Computed values

Task: estimate the r²SCAN+rVV10 result for CrTa4 in No. 166.
Answer: density of states within about 0.2 eV of the Fermi level 1.055 states/eV per atom

Task: estimate the WC result for MgLa2Ga3 in P4/mmm.
Answer: density of states within about 0.2 eV of the Fermi level 0.659 states/eV per atom

Q: What does GGA-PBEsol give for AlRhPdZn in F-43m?
A: The density of states within about 0.2 eV of the Fermi level is 0.435 states/eV per atom and the mean Fermi velocity is 5.363 10⁵ m/s.

Q: What does r²SCAN give for VP4 in No. 15 (under biaxial strain of -1.6% in the (100) plane)?
A: The density of states within about 0.2 eV of the Fermi level is 0.431 states/eV per atom, the energy relative to the unstrained cell is 6.177 meV/atom and the mean in-plane stress, positive in tension is -4.116 GPa.